Ti7In2Ga2B8 (space group P-6m2, #187) | r2SCAN | mean atomic volume: 12 Å3/atom
TlCuSc2S4 (space group P2/m) | r2SCAN+rVV10 | bulk modulus: 68 GPa
2H-YCuO2 (space group P6_3/mmc, #194) | HSE06 | HSE06 minimum same-k energy spacing from the lowest conduction band to the next near the conduction band minimum (up to 5 eV): 0.49 eV
Ti2WNi (space group Fm-3m, #225) | r2SCAN | bulk modulus: 186 GPa
Cu17AlP9 (space group Pmm2, #25) | r2SCAN | shear modulus μ: 49 GPa | Young's modulus E: 131 GPa
(111)-oriented Sc2W5B7 surface (space group Cmcm, #63) | r2SCAN | vacuum work function: 4.3 eV
MgAlAsTe (space group Pna21) | HSE06 | formation energy: -0.7 eV/atom
PdCu5Sb3 (space group Pmmn, #59) | LDA | bulk modulus: 124 GPa
BaSrMg2Ta2N6 (space group P2/c, #13) | HSE06 | theoretical min. direct gap: 2.89 eV
Ta4WC5 (space group I4/m, #87) | r2SCAN | mass density: 14.67 g/cm3 | ΔE vs. competing phases: 91 meV per atom | cohesive energy per atom: 8.28 eV/atom | density of states at the Fermi energy: 0.33 per eV per atom
Sr2ZnScAsO3 (space group P4/nmm, #129) | r2SCAN | formation energy: -2.6 eV/atom
BaZr6Pb (space group Cmcm) | r2SCAN | bulk modulus: 46 GPa
Cu3Au-type NbIr3 | r2SCAN | formation energy: -0.7 eV/atom
CaSnF6 (space group P2_1/c, #14) | r2SCAN | effective mass of electrons: 0.80 m_e
Au4Ge3P5 (space group Pc, #7) | r2SCAN | bulk modulus: 91 GPa
Y2HfN3 (space group P6_3/mmc, #194) | r2SCAN | mass density: 8.19 g/cm3 | ΔE vs. competing phases: 99 meV per atom | cohesive energy per atom: 6.71 eV/atom | density of states at the Fermi energy: 0.22 per eV per atom
wurtzite AgBr (space group P63mc) | r2SCAN+rVV10 | formation energy: -0.4 eV/atom [expt.: AgBr (rock-salt, Fm-3m): formation enthalpy -100.6 kJ/mol (298 K)]
(321)-oriented Ca2AuSb surface (space group Fm-3m, #225) | r2SCAN | surface formation energy: 0.6 J/m2
phenakite-type Be2GeO4 | r2SCAN | bulk modulus: 175 GPa
HfTe (space group R-3m) | r2SCAN+rVV10 | mass density: 9.32 g/cm3 | cohesive energy per atom: 5.02 eV/atom | density of states at the Fermi energy: 0.84 per eV per atom
CrTiN2 (space group I4_1/amd, #141) | r2SCAN | mean atomic volume: 9 Å3/atom
(118)-oriented La2MoO6 surface (space group I4_1/acd, #142) | r2SCAN | surface formation energy: 0.7 J/m2
Hf5PdGe2 (space group Cmcm, #63) | r2SCAN | shear modulus μ: 64 GPa | Young's modulus E: 166 GPa
Cs5As3O10 (space group C2/c, #15) | r2SCAN+rVV10 | mass density: 4.67 g/cm3 | ΔE vs. competing phases: 11 meV per atom | cohesive energy per atom: 4.14 eV/atom